DFT results

PBEsol run on CaLaAl2Si2 (P-3m1) finished: volume = 21.9 Å^3/atom